crystal	system	method	remark	polarization reversal barrier [meV per formula unit]
polar Pca2₁ phase of ZrO2 with 12.5 cat.% Ce	stress-free, single Zr28Ce4O64 special quasirandom structure, lowest-barrier path found without constraints for polarization reversal in 32 formula units	DFT-r2SCAN	not checked against measurements	22.5